Formula; Space group; Case; Theory; Remark; Result
Ge5Si3; P-4m2; In substituting for Ge (site 3 of 3), 1 in 20; r2SCAN; -; "lattice constant a 3.947 Å; lattice constant c 11.31 Å; mean distance from the doped site to its 4 nearest neighbours 2.576 Å; change in volume per atom 1.426 %"
intermetallic Sr2Ca; I4/mmm; -; BEEF-vdW; doubtful; mean Fermi velocity 2.952 10⁵ m/s
CuAgIn4As2Te4; C222; -; vdW-DF3-opt2; -; volume 31.1 Å³ per atom
lead cadmium telluride Pb4CdTe5; C2/m; -; MACE-MPA-0 (machine-learned potential); -; formation energy -0.41 eV per atom
intermetallic RhCo; P4/mmm; (110) surface plane, film 9.2 angstroms in thickness; r2SCAN; -; "density of states within about 0.2 eV of the Fermi level 0.884 states/eV per atom; spin polarisation near the Fermi level -59.09 %; largest spin moment on one atom 2.282 μB"
intermetallic Y3PtZn2; P-3m1; (10-10) surface plane, film 8.5 angstroms in thickness; r2SCAN+SOC; -; density of states within about 0.2 eV of the Fermi level 0.746 states/eV per atom
calcium palladium antimonide Ca2Pd3Sb2; C2/m; (100) surface plane, film 14.9 angstroms in thickness; MS-PBEl; -; density of states within about 0.2 eV of the Fermi level 0.469 states/eV per atom
intermetallic Ta2NbRu2Cu; -; (110) slab, around 8 angstroms thick, outermost ruthenium swapped out for nickel; r2SCAN; -; density of states within about 0.2 eV of the Fermi level 0.739 states/eV per atom
intermetallic CaAg2Ga; R-3m; (10-10) surface plane, film 6.5 angstroms in thickness; LDA; doubtful: it includes the strain energy of another functional's geometry; surface energy 1.00 J/m²
intermetallic Mn2Fe5Co; P3m1; -; HSE06; -; density of states within about 0.4 eV of the Fermi level 0.709 states/eV per atom
zirconium vanadium carbide Zr2VC; P63/mmc; -; PBEsol; -; bulk modulus 133 GPa
lanthanum nickel silicide LaNiSi2; R-3m; (11-20) surface plane, film 7.8 angstroms in thickness; PBEsol; -; density of states within about 0.2 eV of the Fermi level 0.420 states/eV per atom
intermetallic LaYOs4; F-43m; -; PBEsol; -; density of states within about 0.4 eV of the Fermi level 1.096 states/eV per atom
CdSiN2; Pna21; (010) surface plane, film 10.0 angstroms in thickness; LDA; -; calculated smallest direct gap 1.882 eV
potassium scandium titanium oxide KScTi2O6; C2/c; -; r2SCAN0; -; "calculated widest gap near the Fermi level 6.098 eV; calculated gap between filled and empty levels 6.098 eV"
In3Te4; C2/m; -; rev-vdW-DF2; -; density of states within about 0.4 eV of the Fermi level 0.283 states/eV per atom